Simulation summary

Calculations on CoVS4 (Cmmm) with PW91 yield a formation energy per atom of -0.6 eV per atom.
With r2SCAN, we obtain for L10 PdNi (P4/mmm, No. 123) an elastic constant C12 of 138.9 GPa, an elastic constant C13 of 169.1 GPa, an elastic constant C33 of 236.4 GPa, an elastic constant C44 of 119.1 GPa, a largest atomic spin magnetic moment of 0.927 Bohr magnetons and a ν_H of 0.327.
Calculations on AuSbAsI (R3m, No. 160) with PBEsol yield a near-Fermi-level density of states (DOS, window half-width ≈ 0.2 eV) of 0.615 states/eV per atom and an avg. Fermi velocity v_F of 5.806 10⁵ m/s.
With rSCAN, we obtain for a nanosheet of arsenic triselenide (at the lattice parameters of Sb₂Se₃) an IP of 5.7 eV.
With LDA, we obtain for CaTi2S4 (I41/amd) a near-Fermi-level density of states (DOS, window half-width ≈ 0.4 eV) of 0.756 states/eV per atom, a spin polarization P close to the Fermi level of 24.02 % and a largest atomic spin magnetic moment of 0.401 Bohr magnetons.
With PBEsol, we obtain for Si2COS (Cc) (-2.4% uniaxial strain along [010]) a distance from O to its farthest first-shell neighbor of 1.664 Å and a mean strain normal to the load axis of 0.232 %.
Calculations on Pt₂CoPdGe₂Si₂ (Pm, No. 6) with MACE-MPA-0 (machine-learned potential) yield a bulk modulus B of 161 GPa.
Calculations on HfW (Pm-3m) (+2.4% biaxial strain in the (110) plane) with LDA yield a near-Fermi-level density of states (DOS, window half-width ≈ 0.2 eV) of 1.543 states/eV per atom, an avg. Fermi velocity v_F of 5.024 10⁵ m/s, an E(ε) − E(0) of 14.50 meV per atom and a ⟨σ_∥⟩ (tension positive) of 5.061 GPa.
With LDA, we obtain for TlScF₄ (P4/mmm, No. 123) (uniaxially strained by +2% along [001]) a calculated energy gap of 4.1 eV.
Calculations on W2AlN (P63/mmc) with PBEsol (remark: without LO-TO splitting) yield a highest Γ-point phonon frequency of 610 cm-1.
With vdW-DF-cx, we obtain for CsCl-type TaMo a cell volume per atom of 16 Å3/atom.
Calculations on ScBi2GaO6 (R3) with SevenNet-l3i5 (machine-learned potential) yield a cell volume per atom of 13 Å3/atom.
With PBEsol, we obtain for GeSc₂Se₂Te₂ (Imm2, No. 44) (remark: doubtful: the gap is so narrow that the bands may be inverted) a directionally averaged hole effective mass (harmonic mean) of 0.244 m0.
With PBE, we obtain for monoclinic WO3 (P21/c) (+5.4% shear strain between [100] and [010]) (remark: doubtful) a m_e* of 0.47 m0. In experiments on unstrained WO3 (P21/c), the electron mass is 0.9 m_e (298 K, approximate value).
With LAK, we obtain for LiNaTa2O6 (P4/mmm) (remark: doubtful) a m_e* of 0.45 m0.
With r2SCAN, we obtain for Rb₄Pd₃Ni₃S₈ (C2, No. 5) (-1% (001) biaxial strain) a cell volume per atom of 23 Å3/atom.